Q: What does PBEsol give for rhombohedral Ag2Sb in R-3m?
A: The minimum optical phonon frequency ω_min at the Γ point (imaginary modes negative) is 50.01 cm-1.

Q: What does PBEsol give for cubic CaLuNa3Se4 in P-43m (remark: without LO-TO splitting)?
A: The highest Γ-point phonon frequency is 264 cm-1.

Q: What does PBEsol give for CuGaSeTe in Cc?
A: The atomic volume is 24.1 Å3/atom.

Q: What does PBE give for TaSiC2 in P-4m2?
A: The minimum optical phonon frequency ω_min at the Γ point (imaginary modes negative) is 191.2 cm-1.

Task: estimate the PET-OMAD-S (machine-learned potential) result for tetragonal CdK2Se4Si in I-4 (+1% strain applied along the [110] axis).
Answer: E_strain -0.128 meV/atom and applied uniaxial stress (σ > 0 for tension) -0.127 GPa

Q: What does PBE give for monoclinic Al4Be5Fe2 in C2/m ((001) in-plane biaxial strain of +1.2%)?
A: The lattice parameter along the a axis is 7.626 Å, the cell length b is 4.425 Å, the lattice parameter c is 7.768 Å, the mass density is 3.464 g/cm3, the mean nearest-neighbor separation is 2.324 Å and the min. Al–1NN distance is 2.475 Å.

Q: What does PBE give for tetragonal Al2AsCTl in P4mm ((001) in-plane biaxial strain of +1%) (remark: doubtful)?
A: The electronic density of states near the Fermi level (within about 0.2 eV) is 0.072 states/eV per atom.

Q: What does PET-MAD-S 1.6 (machine-learned potential) give for tetragonal AgClCsF in P4/mmm?
A: The bulk modulus B0 is 22 GPa.

Task: estimate the HSE06@PBE result for InGa2Al2As5 in Cm.
Answer: calculated band gap 1.50 eV

Task: estimate the PET-OMAD-S (machine-learned potential) result for B2 MgAg in Pm-3m (+1.5% uniaxial strain along [110]) (remark: without LO-TO splitting).
Answer: highest Γ-point phonon frequency 214 cm-1

Task: estimate the HSE06@PBE result for a two-dimensional (2D) nanosheet of Cl6NaNb (under an in-plane biaxial strain of -1.5%).
Answer: IP 8.60 eV

Task: estimate the GFN1-xTB (tight binding) result for orthorhombic CGe5 in Imm2.
Answer: atomic volume 20.0 Å3/atom

Q: What does HSE06@PBE give for α-Al2S3 in P61?
A: The calculated band gap is 4.11 eV.
In experiments on it, the band gap is 4.1 eV (α, 300 K).

Task: estimate the PET-MAD-S 1.6+D3(BJ) (machine-learned potential) result for beta-NaFeO2-type GeN2Zn.
Answer: ΔE relative to R3m -189.9 meV/atom

Q: What does PBE give for trigonal AlAsGa2P2 in P3m1 (+1% strain applied along the [1-100] axis)?
A: The atomic volume is 22.2 Å3/atom.

Task: estimate the PET-MAD-S 1.6 (machine-learned potential) result for trigonal B2NP in P3m1 ((11-20) in-plane biaxial strain of -1%).
Answer: minimum optical phonon frequency ω_min at the Γ point (imaginary modes negative) 297.4 cm-1